r2SCAN+rVV10 run on RuO₄ on unpassivated NiSi(010) in Pnma notation (short axis = b), adsorbed as the whole molecule, 0.89 per square nanometre (remark: partly dissociated, with a bond stretched by over 18%; the thin slab distorts; the surface is metastable, as it has a lower form; at best metastable, as a reacted form is lower in r2SCAN+rVV10) finished: net Bader charge on the adsorbate = -3.52 e, work function change on adsorption = 0.82 eV, magnitude of the adsorbate's Hirshfeld spin moment = 0.99 μB
r2SCAN meta-GGA run on TaN (P-6m2), H migration by the interstitial mechanism, at the highest saddle for diffusion in three dimensions, H next to 1 N, host N displaced off the lattice sites finished: shortest H-N distance = 1.05 Å, distance of H from the nearest ideal N site (a vacated one) = 0.81 Å, length of H's hop = 2.94 Å
HSE06-D3(BJ) on r2SCAN+rVV10 geometries run on one H2 molecule on free-standing monolayer 1H-WSe2 with one Se vacancy in the upper face (remark: r2SCAN+rVV10 missed its lab check on the few such cases measured; one such state, which may not be the lowest) finished: energy relative to the free gas (dissociated and chemisorbed) = -0.79 eV
r2SCAN+rVV10 run on Hf on S's site in free-standing monolayer 2H-WS2 finished: most stable charge with Fermi level in mid gap = 0.00 e
rev-vdW-DF2//r2SCAN+rVV10 run on clean (110) surface of tungsten, reaction HfCp(NMe2)3 → C11H22HfN3* + H* (by C-H scission; HfCp(NMe2)3 = (cyclopentadienyl)tris(dimethylamido)hafnium) at a full inhibitor layer of 3-hexyne (bound by hexyne → C6H9* + ½ H2; 3.4 per nm²), lateral cell area: 1.48 nm² (remark: not checked against measurements) finished: transition-state energy (relative to the separated reactants) = 2.06 eV, activation barrier (from the adsorbed state) = 2.77 eV, shift of the transition-state energy by the inhibitor (inhibited less uninhibited surface, each at its best site) = 4.73 eV
ωB97M-V//ωB97X-D3(BJ) run on gas-phase dissociative electron attachment e⁻ + GeCl4(NHMe2) → GeCl3(NHMe2) + Cl⁻ (remark: not checked against measurements) finished: thermochemical threshold energy at 0 K = -0.33 eV
DFT-LDA run on Sc,Ta-codoped polar orthorhombic ZrO₂ (Pca2₁) with 6.25% Sc and 6.25% Ta on the cation sites, 0 GPa, Zr₂₈Sc₂Ta₂O₆₄ quasirandom supercell, single configuration (remark: not checked against measurements) finished: Hill bulk modulus = 222 GPa, Hill shear modulus = 110 GPa
harmonic transition-state theory on RPBE//rev-vdW-DF2 run on reaction Ru(tmm)* → Ru* + tmm* on Ru/Si-terminated CsCl-type RuSi(110), tmm: trimethylenemethane finished: log10 of the forward rate constant in s⁻¹ (200 °C) = -8.7, log10 of the forward rate constant in s⁻¹ (300 °C) = -5.0, log10 of the forward rate constant in s⁻¹ (400 °C) = -2.3, log10 of the backward rate constant in s⁻¹ (300 °C, per site at unit coverages) = 2.8
r2SCAN+rVV10//rev-vdW-DF2 run on reaction Rh(MeCp)(chd)* + O* → Rh(cyclo[CH2CHCHCHCHCH])(MeCp)* + OH* on Rh(111), chd: 1,3-cyclohexadiene (remark: the same calculation in rev-vdW-DF2 missed its lab check; the slab's lower magnetic state isn't used) finished: activation barrier from the separately adsorbed reactants = 1.33 eV
r2SCAN+rVV10//rev-vdW-DF2 run on reaction Ru(Cp)* → Ru(cyclo[CCHCHCHCH])* + H* on Ru(0001) (remark: this method puts whole depositions too far uphill) finished: reaction energy (each species adsorbed separately) = -0.27 eV
ωB97X-D3(BJ) run on gaseous SiMe2(OSiMe3)2, name: octamethyltrisiloxane finished: C-H bond length = 1.102 Å, Si-C bond length = 1.868 Å, shortest Si-O bond length = 1.638 Å, longest Si-O bond length = 1.650 Å
a collision-limit estimate on ωB97M-V//PBE0-D3(BJ) run on gas-phase reaction ZrPh4 → ZrPh3 + Ph (remark: not checked against measurements) finished: log10 of an upper bound on the high-pressure rate constant in s⁻¹ (200 °C) = -19.2, log10 of an upper bound on the high-pressure rate constant in s⁻¹ (300 °C) = -12.3, log10 of an upper bound on the high-pressure rate constant in s⁻¹ (400 °C) = -7.5
ωB97M-V//PBE0-D3(BJ) run on the gas-phase reaction GaI3 + NH3 → GaI2(NH2) + HI (remark: not checked against measurements) finished: reaction enthalpy at 298 K = 75.4 kJ/mol, Gibbs energy of reaction at 298 K and 1 bar = 71 kJ/mol, Gibbs energy of reaction at 500 K and 1 bar = 66 kJ/mol, Gibbs energy of reaction at 700 K and 1 bar = 61 kJ/mol
r2SCAN meta-GGA run on InGaZnO₄ in the amorphous phase, In atom (bonded to 6 O; 3.71 Å from the defect) at interstitial H (charge +1; as a hydroxyl; nearest metals In at 2.5 Å, In at 2.7 Å, Ga at 2.7 Å, Ga at 2.9 Å and In at 3.1 Å) (remark: not checked against measurements; a learned potential made the glass; without the cell's charged background, about 0.2 eV higher per unit of positive charge; with the core hole its sign may differ) finished: initial-state In 1s binding-energy shift (relative to its element's mean in the defect-free film) = 0.04 eV, initial-state In 1s binding-energy shift (relative to the same atom without the defect) = 0.01 eV
transition-state theory on HSE06-D3(BJ)//r2SCAN+rVV10 run on amorphous Si3N4 with 4.3 NH2 and 4.3 NH per nm², reaction [C5H7O2]* + Ru(EtCp)(NC4H4) → EtCp* + [C5H7O2]Ru(NC4H4) (Ru(EtCp)(NC4H4) = (ethylcyclopentadienyl)(pyrrolyl)ruthenium) at a full inhibitor layer of acetylacetone (enol) (bound by Hacac + NH2* → C5H7O2* + NH3; 3.4 per nm²), 1.16 nm² cell, gas at 10 Pa (remark: not checked against measurements; from a constrained structure, not a true saddle; its edge-sharing tetrahedra may be unusually reactive; one patch of a glass that a learned potential made; the final products' energy is unknown; the slab has a lower form; with estimated vibrations) finished: log10 of the net rate per site in s⁻¹, ignoring competing reactions (150 °C) = -88.0, log10 of the net rate per site in s⁻¹, ignoring competing reactions (250 °C) = -71.5, log10 of the net rate per site in s⁻¹, ignoring competing reactions (350 °C) = -60.3
r2SCAN meta-GGA run on ordered Hf₀.₅Zr₀.₅O₂ (Pc, #7), Co_Hf defect, M_tot = 5 μ_B at q = 0, M_tot = 4 μ_B at q = -1 (remark: the same atoms are lower as another defect; the spin is unsure; such values missed their lab check) finished: emission width at 0 K (electron capture at charge 0) = 0.47 eV
optB88-vdW//rev-vdW-DF2 run on SiCl3 adsorbed on Si-terminated C54-TiSi2(111) (remark: the same calculation in rev-vdW-DF2 missed its lab check) finished: formation energy (against HCl(g), SiH4(g) and H2(g)) = -3.35 eV
PBEsol on rescaled r2SCAN geometries run on nickel monoaluminide (Pm3̄m, #221), suspended 0.56 nm diameter [100]-oriented nanowire, longitudinal transport at 300 K, one 6-atom Al₃Ni₃ unit per period (remark: not checked against measurements; functionals differ widely on its moments; its moments gain little, and may vanish with more k-points) finished: ballistic conductance (Fermi level shifted by -0.2 eV) = 3.32 G₀, ballistic conductance (Fermi level shifted by -0.1 eV) = 4.05 G₀, ballistic conductance (Fermi level shifted by +0.1 eV) = 5.01 G₀, ballistic conductance (Fermi level shifted by +0.2 eV) = 5.31 G₀
DD-RSH-CAM run on ordered Ga₀.₁₂₅Al₀.₈₇₅N (Cm, #8), Ti_Ga defect, alloy with an ordered atomic arrangement (remark: this method missed its lab check on levels) finished: zero phonon line (hole capture at charge 0) = 3.87 eV, relaxation energy (hole capture at charge 0) = 0.91 eV, mean phonon energy (hole capture at charge 0) = 89 meV, lower bound on the Huang Rhys factor (hole capture at charge 0) = 10.2, classical barrier to nonradiative capture (hole capture at charge 0) = 2.44 eV, emission peak if radiative (hole capture at charge 0) = 2.97 eV
ωB97X-D3(BJ) run on gaseous TaF4(NCO)⁻, doublet, anion of: tetrafluoro(isocyanato)tantalum finished: Hirshfeld charge on the Ta atom = 0.67 e, least positive Hirshfeld charge on one F atom = -0.31 e, most positive Hirshfeld charge on one F atom = -0.30 e, Hirshfeld charge on the isocyanato ligand = -0.44 e, Hirshfeld spin population on the Ta atom = 0.79, lowest Hirshfeld spin population on one F atom = 0.01
DFT (PBEsol) run on α-cristobalite SiO2(101) with 4.9 single silanols per nm², band of the O-H stretch of OH bonded to Si (the higher in wavenumber of 2 such; one mode per cell) at the reacting site after the step O-H* + SiH2I2 → O-SiH2I* + HI, 1.6 nm² cell (remark: not checked against measurements; the product may have lower forms; rough, from few k-points) finished: infrared intensity (per cell, summed over both in-plane directions) = 1.8 km/mol
optB88-vdW//rev-vdW-DF2 run on surface reaction Mo(CO)₂(ad) → Mo(CO)(ad) + CO(ad) on Si-terminated MoSi₂(101̄1) (hexagonal phase) (remark: the same calculation in rev-vdW-DF2 missed its lab check; the surface itself rearranges; only an estimate, as no saddle converged) finished: activation barrier from the adsorbed reactant = 0.77 eV
DD-PBE0 on r2SCAN geometries run on extra Zn atom in organosilicate glass (SiCOH) with one methyl group to three Si, charge +2, Fermi level at the gap centre, ⟨lowest-energy site⟩ averaged over the simulation cells (remark: not checked against measurements; the glass is a bond-switching model) finished: solution energy (against a free Zn atom) = 0.90 eV
ωB97X-D3(BJ) run on gaseous BCl(AsH3)⁺, doublet, cation of: (arsine)chloroboron finished: Hirshfeld charge on the B atom = 0.16 e, Hirshfeld charge on the Cl atom = 0.13 e, Hirshfeld charge on the arsine ligand = 0.71 e, Hirshfeld spin population on the B atom = 0.70, Hirshfeld spin population on the Cl atom = 0.12, Hirshfeld spin population on the arsine ligand = 0.18
HSE06 on r2SCAN+rVV10 geometries run on Ti-substituted HfO₂ (monoclinic, P21/c) with a Ti cation fraction of 6.25%, on a (001) polar-phase template at -2% epitaxial strain, in its own energetically favored orientation, one Hf₃₀Ti₂O₆₄ quasirandom configuration (remark: not checked against measurements) finished: energy relative to the polar Pca21 film = -62.3 meV per formula unit
HISS run on diamond cubic Si (Fd-3m), Au on Si's site next to interstitial H, net spin 2 μB at charge 0 and 1 μB at charge -1 (remark: the spin is unsure; such values missed their lab check) finished: relaxation energy (charge 0, from the geometry of charge -1) = 0.23 eV, relaxation energy (charge -1, from the geometry of charge 0) = 0.20 eV
LAK + Boltzmann transport run on fcc Ir(100) with one surface Ir vacancy per cell, surface cell area 118 Å² (remark: the same calculation in r2SCAN missed its lab check) finished: diffuseness 1 - p of electron scattering (share of drift momentum lost, 0 if specular) = 0.529, added resistivity times thickness per surface of a thick film = 3.97 μΩ cm nm, diffuse-scattering cross-section per defect = 31.1 Å², rise in resistivity times thickness over the clean surface's, scaled to one defect per nm² = 2.34 μΩ cm nm
rev-vdW-DF2 run on CH₃C(O)CHC(CH)O surface species on a CoSi₂(111) slab with silicon termination finished: shortest bond from adsorbate C to surface Si = 1.88 Å, shortest bond from adsorbate C to surface Co = 2.10 Å, shortest bond from adsorbate O to surface Si = 1.72 Å, longest C-C bond length within the adsorbate = 1.49 Å, longest C-O bond length within the adsorbate = 1.37 Å
optB88-vdW//rev-vdW-DF2 run on cleavage of fluorine from surface-bound TaF₂, with TaF and F both staying adsorbed, on Al₃Ta(110) terminated by aluminum (remark: this method puts whole depositions too far uphill) finished: reaction energy (each species adsorbed separately) = 0.19 eV
r2SCAN + T-matrix and Boltzmann transport run on alpha-gallium(III) nitride, Oᵢ defect, q = +1, 1 unpaired spin, defect density 1e20 cm⁻³, without phonon-carrier scattering (remark: this method missed its lab check on dopants that give free carriers; the defect's scattering is probably a little low; leaves out scattering by the defect's spin or reorientation) finished: lattice thermal conductivity at 300 K (perpendicular to c) = 137 W/(m K), lattice thermal conductivity at 300 K (along c) = 133 W/(m K)
r2SCAN-D4//ωB97X-D3(BJ) run on dissociative attachment process e + H₂NCH₂CH₂NH₂ → H + NH₂CHCH₂NH₂⁻ in the gas phase, parent molecule: ethylenediamine (remark: not checked against measurements) finished: thermochemical threshold energy at 0 K = 3.89 eV
r2SCAN+rVV10 run on polar o-HfO₂ with 6.25% of the cations replaced by Y and 1.56% of the O sites left vacant as compensation, (001) epitaxial film, 0% biaxial strain, alloy modeled by one Hf₃₀Y₂O₆₃ SQS (remark: not checked against measurements) finished: lattice constant a = 5.245 Å, lattice constant b = 5.034 Å, lattice constant c = 5.073 Å